crystal & symmetry & case & functional & remark & result & experiment \\
\hline
BaAl2TiO6 & R3 & R3 order with 33% unlike pairs & DFT (PBEsol) & - & formation energy -3.03 eV per atom & - \\
InSe2 & P1 & - & DFT (r2SCAN) & - & computed smallest direct gap 0.882 eV & - \\
Ti2Mo8AlNi & P-1 & at 6 GPa & hybrid DFT (HSE06) & - & density of states within about 0.4 eV of the Fermi level 0.665 states/eV per atom & - \\
Rb2KAg3Sb2 & R-3m & - & B1WC & - & computed smallest direct gap 2.090 eV & - \\
Pb5HgSeTe5 & P3m1 & - & TPSSh & - & computed band gap 1.07 eV & - \\
CaMgCoGa2 & P4/mmm & - & PET-OMat-S (machine-learned potential) & - & volume 20.3 Å³ per atom & - \\
Sr6TeS4Se & C2/m & - & SCAN+rVV10 & doubtful & mean electron effective mass 0.41 electron masses & - \\
Mn2CuSnS4 & I-42m & on the lattice of Mn2AgSnS4 & DFT (r2SCAN) & - & net magnetic moment 0.00 μB per atom & - \\
HfZrPd6 & P4/mmm & - & PET-OMat-S (machine-learned potential) & - & formation energy -0.84 eV per atom & - \\
cubic Mn3Ga & Fm-3m & +1% biaxial strain in the (111) plane & DFT (PBEsol) & - & net magnetic moment 0.01 μB per atom & Mn3Ga (cubic D0_3, Fm-3m): saturation moment per atom = 0.133 μB (film, 300 K, on V-buffered MgO, possible atomic disorder) \\
CClN & I4mm & - & SevenNet-0+D3(BJ) (machine-learned potential) & - & lowest optical phonon at the zone centre (negative if imaginary) 94.30 cm⁻¹ & - \\
delta-VPO5 & - & +1% uniaxial strain along [001] & DFT (PBEsol) & - & hole mass (harmonic mean over directions) 4.089 m_e; energy relative to the unstrained cell 0.673 meV/atom; uniaxial stress, positive in tension 1.659 GPa & - \\
α-HgS & - & -0.75% biaxial strain in the (11-20) plane & DFT (LDA) & - & computed band gap 1.49 eV & unstrained HgS (α (cinnabar, hexagonal), P3121): band gap = 2.0 eV \\
Cu2AlGaSSe3 & P1 & - & PET-MAD-S 1.6 (machine-learned potential) & - & bulk modulus 68 GPa & - \\
CuAgIrBr6 & R3 & +2.4% biaxial strain in the (0001) plane & r2SCAN+D3(BJ) & - & net magnetic moment 0.11 μB per atom & - \\
Heusler ZrCo2Al & - & - & DFT (r2SCAN) & - & volume 13.8 Å³ per atom & - \\
NaUSe4 & R-3m & - & DFT (r2SCAN) & - & volume 26.1 Å³ per atom & - \\
C11H8BrN3O & P-1 & at 4 GPa & r2SCAN+rVV10 & - & computed smallest direct gap 2.270 eV & - \\
Heusler TiFe2Ga & - & - & DFT (PBEsol) & doubtful: the cell is unstable against strain in DFT & longitudinal speed of sound in a polycrystal 6.698 km/s; transverse speed of sound in a polycrystal 3.724 km/s; elastic Debye temperature 541.0 K & - \\
Pd2Cu2Sn & C2/m & +2% biaxial strain in the (001) plane & DFT (r2SCAN) & - & lattice constant a 8.344 Å; lattice constant b 4.109 Å; lattice constant c 5.896 Å; density 10.22 g/cm³; mean distance to the nearest neighbour 2.613 Å; shortest distance from Pd to its first shell of neighbours 2.688 Å & - \\
Zr5Ru4In & P4/mmm & - & HSEsol+SOC & - & computed band gap 0.00 eV & - \\
Mn2Ag2AsS6 & C2/c & - & DFT (PBEsol) & - & computed band gap 0.00 eV & - \\
Ti4Se3Te5 & - & sheet, on the lattice of Zr4Se3Te5 & DFT (r2SCAN) & - & mean distance to the nearest neighbour 2.684 Å; height between the outermost atoms 3.339 Å; mean distance from the Ti site to its 6 nearest neighbours 2.747 Å & - \\
Co2Pt3 & C2/m & - & EAM (force field) & without LO-TO splitting & highest zone-center phonon frequency 220 cm⁻¹ & - \\